Simulation summary

## tungsten (space group No. 223), S–vacancy complex, ground-state W site, vacancies at equilibrium, 1 bar H2S + 1 bar H2, ignoring compound formation
r2SCAN results
remark: not checked against measurements
log10 of the sulfur solubility (atoms per host atom) at 100 °C: -33.5
log10 of the sulfur solubility (atoms per host atom) at 400 °C: -19.4
log10 of the sulfur solubility (atoms per host atom) at 800 °C: -12.8